Formula	Symmetry	System	Method	Remark	Isotropic hyperfine parameter a for ²⁷Al [MHz]	²⁷Al dipolar hyperfine coupling b (A∥ = a_iso + 2b) [MHz]
wurtzite AlN	P63mc, No. 186	lithium–magnesium defect pair (Li_Al–Mg_Al), charge -1, spin 1, about Cs symmetry, nucleus: Al with 4 N at 1.87 to 1.91 Å, 5.0 Å from the atom with the most spin	DD-PBE0 on HSE06 geometries	the isotropic part lacks core polarization	-11.8	0.62
α-Al2O3	R-3c	Ca on Al's site next to Ge on Al's site, charge +1, spin 1/2, about C1 symmetry, nucleus: Al with 6 O at 1.80 to 2.01 Å, 1.99 Å from the atom with the most spin	HSE06	the isotropic part lacks core polarization	-15.3	0.57